Simulation summary

PET-OMat-S (machine-learned potential) gives the (100) surface of Ni2Co (C2/m, #12) (12.0 Å film) a surface energy of 2.16 J/m2.
WC predicts that the (001) surface of ferrite (Fe) (8.5 Å film) (remark: doubtful: it includes the strain energy of another functional's geometry) has a surface energy of 3.08 J/m2. As measured, Fe (δ, Im-3m) has a mean surface energy of 1.91 J/m² (at melting point, in argon, zero creep).
PBE predicts that the (10-10) surface of InP (P6_3/mmc, #194) (10.1 Å film) has a surface energy of 0.55 J/m2. Experiment gives InP (F-43m) a surface energy of 0.86 J/m² ((110) face, fracture surface energy).
PBE+D3 gives the (11-20) surface of GaAlPSb (R3m) (6.2 Å film) (remark: doubtful: it includes the strain energy of another functional's geometry) a surface energy of 0.74 J/m2.
TPSS predicts that the (110) surface of NbP (I4_1md, #109) (4.7 Å film) (remark: doubtful: it includes the strain energy of another functional's geometry) has a surface energy of 2.09 J/m2.
MACE-MPA-0 (machine-learned potential) predicts that the (100) surface of Ru2YP2 (I4/mmm, #139) (10.0 Å film) has a surface energy of 1.68 J/m2.
PBE gives the (10-10) surface of hcp Ru (P63/mmc) (14.0 Å film) a surface energy of 3.03 J/m2.
PET-OMat-S (machine-learned potential) predicts that the (001) surface of Al12Ta (Im-3, #204) (11.5 Å film) has a surface energy of 1.11 J/m2.
optB88-vdW predicts that the (11-20) surface of NbS (P-6m2, #187) (8.2 Å film) has a surface energy of 1.49 J/m2.
LDA predicts that the (001) surface of CoLiAs (P4/nmm, #129) (6.1 Å film) (remark: doubtful: it includes the strain energy of another functional's geometry) has a surface energy of 0.48 J/m2.
LDA gives the (010) surface of W3GeSi5 (Fmm2, #42) (13.7 Å film) (remark: doubtful: it includes the strain energy of another functional's geometry) a surface energy of 2.77 J/m2.
WC predicts that the (010) surface of CrB-type ZrSi (19.9 Å film) (remark: doubtful: it includes the strain energy of another functional's geometry) has a surface energy of 2.16 J/m2.
SevenNet-l3i5 (machine-learned potential) predicts that the (010) surface of TiGeO4 (Cmmm, #65) (9.8 Å film) has a surface energy of 0.96 J/m2.
PBE gives the (010) surface of CoFe5 (Cmmm, #65) (4.0 Å film) a surface energy of 2.37 J/m2.
PET-MAD-S 1.6 (machine-learned potential) gives the (001) surface of TiTa2C3 (Immm, #71) (14.1 Å film) a surface energy of 3.88 J/m2.
MACE-MPA-0 (machine-learned potential) gives the (110) surface of Ta2O5 (Cmmm, #65) (7.3 Å film) a surface energy of 0.55 J/m2.
EAM (force field) gives the (11-20) surface of FePt (R-3m) (6.7 Å film) a surface energy of 2.83 J/m2.
PBEsol predicts that the (11-20) surface of WC-type NbN (P-6m2, #187) (13.2 Å film) has a surface energy of 3.23 J/m2.
PBE predicts that the (100) surface of Pd2GeSi (P21) (14.8 Å film) (remark: doubtful: it includes the strain energy of another functional's geometry) has a surface energy of 0.56 J/m2.
PBE gives the (010) surface of SrSiN2 (P2_1/c, #14) (10.9 Å film) (remark: doubtful: it includes the strain energy of another functional's geometry) a surface energy of 1.46 J/m2.
LDA gives the (10-10) surface of wurtzite GaSb (P63mc) (15.2 Å film) (remark: doubtful: it includes the strain energy of another functional's geometry) a surface energy of 0.53 J/m2.
LDA gives the (11-20) surface of CuAl (P-6m2, #187) (8.4 Å film) a surface energy of 1.53 J/m2.
PBE gives the (101) surface of SrRh2Ge2 (I4/mmm) (11.8 Å film) a surface energy of 1.21 J/m2.
PBEsol predicts that the (001) surface of Nb4TaN5 (I4/m, #87) (8.7 Å film) has a surface energy of 1.39 J/m2.
PBE+D4 predicts that the (11-20) surface of CuPt-ordered In2PAs (8.4 Å film) (remark: doubtful: it includes the strain energy of another functional's geometry) has a surface energy of 0.70 J/m2.
PBE predicts that the (11-20) surface of CuCo (P-6m2, #187) (8.6 Å film) (remark: doubtful: it includes the strain energy of another functional's geometry) has a surface energy of 2.35 J/m2.
PBE predicts that the (11-20) surface of MoZrN2 (P-6m2, #187) (4.5 Å film) (remark: doubtful: it includes the strain energy of another functional's geometry) has a surface energy of 1.61 J/m2.
MACE-MPA-0 (machine-learned potential) predicts that the (11-20) surface of AlInN2 (P3m1, #156) (5.0 Å film) has a surface energy of 1.48 J/m2.
PBE predicts that the (11-20) surface of PtAg (P-6m2) (8.4 Å film) has a surface energy of 1.36 J/m2.
PBE gives the (100) surface of WTa (Cmmm, #65) (11.2 Å film) (remark: doubtful: it includes the strain energy of another functional's geometry) a surface energy of 3.55 J/m2.
PBEsol+D3(BJ) predicts that the (010) surface of AlNa3GeSe (Ima2, #46) (20.6 Å film) (remark: doubtful: it includes the strain energy of another functional's geometry) has a surface energy of 0.51 J/m2.
PET-OMAD-S (machine-learned potential) predicts that the (11-20) surface of NbSiC2 (R3m, #160) (6.4 Å film) has a surface energy of 1.98 J/m2.